First-principles data

TASK on r2SCAN geometries predicts that β-Ga₂O₃ (space group C2/m) doped with 3.2×10²¹ cm⁻³ Ta (8.33% substitution on the Ga sublattice) (neutral dopant in a periodic supercell, site coordinated by 6 O, undoped r2SCAN lattice parameters, Cs site symmetry, without SOC) (remark: not checked against measurements; dopant states pin the Fermi level, so the carrier count is an estimate) has a band centre of the minority-spin Ta d states in the conduction band above the VBM of 7.36 eV, a minimum energy of the minority-spin Ta d band within the conduction band, measured from the valence-band edge of 6.91 eV, an E_top(Ta d, minority spin, in CB) − E_VBM of 8.06 eV, a degree of filling of the minority-spin tantalum d impurity level lying in the conduction band of 0.0 % and a Ta character of the minority-spin Ta d resonance in the conduction band of 58 %.